Calculated properties

* hexagonal Al3 Zn1 Zr2 (P63/mmc, hexagonal): r2SCAN V/N 17.3 Å^3/atom
* rhombohedral Mg4 Se2 Sn1 Te3 (R3m, rhombohedral), -2% biaxial strain in the (0001) plane: PBEsol V/N 24.1 Å^3/atom
* cubic Ir1 Mg2 Ni1 (Fm-3m, cubic): PBEsol V/N 14.2 Å^3/atom
* tetragonal Br1 Cl5 Cs2 Po1 (I4mm, tetragonal), +2% biaxial strain in the (100) plane: PBEsol V/N 34.2 Å^3/atom